DFT results

According to r²SCAN, Mg2Ni3Sb (R-3m) has a permittivity at 633 nm (ε1) of -6.9 and a permittivity at 633 nm (ε2) of 14.
At the r²SCAN+U+rVV10 shifted to the HSE06 gap level, V$_3$Si$_2$O$_5$(OH)$_4$ (#157) shows a refractive index at long wavelengths of 1.72, an electronic permittivity of 2.97, a refractive index at 589 nm of 1.76, a birefringence at long wavelengths of 0.032, a birefringence at 589 nm of 0.039 and an onset of direct absorption at 1 per μm of 3.51 eV.
At the r²SCAN level, Hf$_4$GeSiC$_2$ (#187) shows a states at the Fermi level of 0.35 per eV per atom.
According to r²SCAN, Ti$_6$VSn (#38) has a magnetic moment of 0.1 μB per atom.
At the r²SCAN level, ScTaFeRu (P4mm) shows a log moment slope with log volume of 3.52 and a hydrostatic bulk modulus of 173 GPa.
At the r²SCAN level, Nb2Ru5GaSi2 (P4/mbm) shows an interband ε2 (0.5 eV) of 14, an interband ε2 (0.75 eV) of 25, an interband ε2 (1 eV) of 29, an interband ε2 (1.25 eV) of 29, an interband ε2 (1.5 eV) of 33 and an interband ε2 (2 eV) of 24.
At the r²SCAN level, BaLaZn$_2$ (#123) shows a permittivity at 633 nm (ε1) of -5.2 and a permittivity at 633 nm (ε2) of 18.
At the r²SCAN level, NpCoBeP$_2$ (#119) shows a nearest neighbours (Be–P) of 2.20 Å, a nearest neighbours (Co–P) of 2.20 Å and a nearest neighbours (Np–P) of 2.95 Å.
According to r²SCAN, YRh$_2$P (#63) has a nearest neighbours (Rh–P) of 2.24 Å and a nearest neighbours (Y–Rh) of 2.93 Å.
At the r²SCAN level, La$_2$Cu$_4$Zn$_3$Al (#115) shows a computed band gap of 0.0 eV.
At the r²SCAN level, CdAu$_2$F$_8$ (#124) shows an elastic constant (C11) of 43.4 GPa, an elastic constant (C12) of 5.8 GPa, an elastic constant (C13) of 21.3 GPa, an elastic constant (C33) of 73.7 GPa, an elastic constant (C44) of 23.2 GPa and an elastic constant (C66) of 16.4 GPa.
According to r²SCAN, Y$_4$PtAg$_3$ (#123) has a permittivity at 633 nm (ε1) of -3.8 and a permittivity at 633 nm (ε2) of 6.0.
At the r²SCAN+rVV10 level, C10H10ClCrNO3 (P-1) shows an electron effective mass of 49.00 electron masses.
According to r²SCAN, LaMgIn$_2$ (#63) has a unscreened plasma energy of free electrons of 3.45 eV, a least unscreened plasma energy over polarisations of 2.97 eV, a lowest plasmon of 11.34 eV, a plasmonic quality −ε1/ε2 at 633 nm of 0.06, a sunlight absorbed by an opaque piece of 41 % and a daylight through a 10 nm film of 20 %.
At the r²SCAN+rVV10 level, Cs2LiYAt6 (Fm-3m) shows a volume of 45 Å³ per atom.
At the r²SCAN level, Y$_2$Rh$_2$CuSi$_3$ (#38) shows a bulk modulus of 141 GPa.